DFT results

non-crystalline In-Zn oxide of metal composition In:Zn = 1:3, Zn atom (neighbours O at 1.94, 1.97 and 2.20 Å; H at 1.61 Å; nearest metal Zn at 2.76 Å; 1.61 Å from the defect) at interstitial H (charge -1; as H on metal; nearest metals Zn at 1.6 Å, In at 1.9 Å, Zn at 2.7 Å, Zn at 3.0 Å and Zn at 3.1 Å)
functional: r²SCAN
remark: not checked against measurements; a learned potential made the glass; usually not the lowest form at this charge; without the cell's charged background, about 0.2 eV higher per unit of positive charge; with the core hole its sign may differ
initial-state zinc 1s core-electron binding energy minus its mean value in the film without defects: 0.67 eV
Zn 1s binding energy shift in the initial-state approximation, relative to the same atom without the defect: 0.35 eV

non-crystalline Ga-Zn oxide of metal composition Ga:Zn = 1:2, Zn atom (bonded to 4 O; to 5 O without the defect; 3.22 Å from the defect) at an O vacancy (charge 0; the missing O was bonded to 1 Ga and 3 Zn; nearest metals Zn at 1.4 Å, Zn at 1.8 Å, Zn at 1.8 Å, Ga at 3.2 Å and Zn at 3.2 Å)
functional: r²SCAN
remark: not checked against measurements; a learned potential made the glass; includes a lasting rearrangement of the glass; with the core hole its sign may differ
initial-state zinc 1s core-electron binding energy minus its mean value in the film without defects: 0.24 eV
Zn 1s binding energy shift in the initial-state approximation, relative to the same atom without the defect: 0.21 eV

non-crystalline Ga-Zn oxide of metal composition Ga:Zn = 1:5, Zn atom (bonded to 4 O; 3.53 Å from the defect) at an O vacancy (charge 0; the missing O was bonded to 1 Ga and 3 Zn; nearest metals Ga at 1.5 Å, Zn at 1.6 Å, Zn at 2.7 Å, Zn at 2.8 Å and Zn at 3.1 Å)
functional: r²SCAN
remark: not checked against measurements; a learned potential made the glass; with the core hole its sign may differ
initial-state zinc 1s core-electron binding energy minus its mean value in the film without defects: 0.06 eV
Zn 1s binding energy shift in the initial-state approximation, relative to the same atom without the defect: -0.21 eV

amorphous In-Zn oxide (In:Zn = 1:5), Zn atom (bonded to 3 O and 1 H; to 4 O without the defect; 1.75 Å from the defect) at interstitial H (charge -1; as H on metal; nearest metals Zn at 1.7 Å, Zn at 1.7 Å, Zn at 1.7 Å, Zn at 3.3 Å and Zn at 3.4 Å)
functional: r²SCAN
remark: not checked against measurements; a learned potential made the glass; usually not the lowest form at this charge; without the cell's charged background, about 0.2 eV higher per unit of positive charge; with the core hole its sign may differ
initial-state zinc 1s core-electron binding energy minus its mean value in the film without defects: 0.49 eV
Zn 1s binding energy shift in the initial-state approximation, relative to the same atom without the defect: 0.48 eV

non-crystalline Ga-Zn oxide of metal composition Ga:Zn = 1:1, Zn atom (with a share of the trapped electrons; neighbours O at 2.03, 2.09 and 2.36 Å; nearest metal Zn at 2.40 Å; 2.82 Å from the defect) at an O vacancy holding one H (charge -1; as H on metal; the missing O was bonded to 2 Ga and 2 Zn; nearest metals Ga at 1.7 Å, Zn at 2.1 Å, Ga at 2.3 Å, Zn at 2.4 Å and Zn at 2.8 Å)
functional: r²SCAN
remark: not checked against measurements; a learned potential made the glass; it may ionize in a larger cell; metals trap two of the electrons; without the cell's charged background, about 0.2 eV higher per unit of positive charge; with the core hole its sign may differ
initial-state zinc 1s core-electron binding energy minus its mean value in the film without defects: 0.69 eV
Zn 1s binding energy shift in the initial-state approximation, relative to the same atom without the defect: 0.41 eV

amorphous In-Ga-Zn oxide (In:Ga:Zn = 1:3:6), Zn atom (bonded to 3 O and 1 H; to 5 O without the defect; 1.73 Å from the defect) at an O vacancy holding one H (charge -1; as H on metal; the missing O was bonded to 1 Ga and 3 Zn; nearest metals Zn at 1.9 Å, Zn at 2.0 Å, Ga at 2.1 Å, Zn at 2.7 Å and Ga at 2.8 Å)
functional: r²SCAN
remark: not checked against measurements; a learned potential made the glass; metals trap two of the electrons, and in HSE06 such forms are almost never as stable as charge +1; without the cell's charged background, about 0.2 eV higher per unit of positive charge; with the core hole its sign may differ
initial-state zinc 1s core-electron binding energy minus its mean value in the film without defects: 0.07 eV
Zn 1s binding energy shift in the initial-state approximation, relative to the same atom without the defect: 0.46 eV

amorphous In-Zn oxide (In:Zn = 1:1), Zn atom (bonded to 4 O; 3.18 Å from the defect) at interstitial H (charge -1; as a hydroxyl; nearest metals Zn at 2.5 Å, Zn at 2.6 Å, Zn at 2.7 Å, In at 2.9 Å and Zn at 3.2 Å)
functional: r²SCAN
remark: not checked against measurements; a learned potential made the glass; it may ionize in a larger cell; metals trap two of the electrons, and in HSE06 such forms are almost never as stable as charge +1; without the cell's charged background, about 0.2 eV higher per unit of positive charge; with the core hole its sign may differ
initial-state zinc 1s core-electron binding energy minus its mean value in the film without defects: 0.13 eV
Zn 1s binding energy shift in the initial-state approximation, relative to the same atom without the defect: 0.05 eV

amorphous phase of In-Ga-Zn-O with 1:1:2 cation stoichiometry, Zn atom (bonded to 3 O and 1 H; to 3 O without the defect; 1.78 Å from the defect) at an O vacancy holding one H (charge -1; as H on metal; the missing O was bonded to 2 Ga and 1 Zn; nearest metals Ga at 1.5 Å, Ga at 1.7 Å, Zn at 2.1 Å, Zn at 3.2 Å and Zn at 3.4 Å)
functional: r²SCAN
remark: not checked against measurements; a learned potential made the glass; metals trap two of the electrons, and in HSE06 such forms are almost never as stable as charge +1; without the cell's charged background, about 0.2 eV higher per unit of positive charge; with the core hole its sign may differ
initial-state zinc 1s core-electron binding energy minus its mean value in the film without defects: 0.25 eV
Zn 1s binding energy shift in the initial-state approximation, relative to the same atom without the defect: -0.31 eV

amorphous phase of In-Ga-Zn-O with 2:1:3 cation stoichiometry, Zn atom (bonded to 4 O; 2.87 Å from the defect) at an O vacancy holding one H (charge -1; as H on metal; the missing O was bonded to 2 In and 2 Zn; nearest metals Zn at 1.5 Å, In at 1.7 Å, Zn at 2.1 Å, In at 2.5 Å and In at 3.5 Å)
functional: r²SCAN
remark: not checked against measurements; a learned potential made the glass; it may ionize in a larger cell; metals trap two of the electrons, and in HSE06 such forms are almost never as stable as charge +1; without the cell's charged background, about 0.2 eV higher per unit of positive charge; with the core hole its sign may differ
initial-state zinc 1s core-electron binding energy minus its mean value in the film without defects: -0.17 eV
Zn 1s binding energy shift in the initial-state approximation, relative to the same atom without the defect: 0.01 eV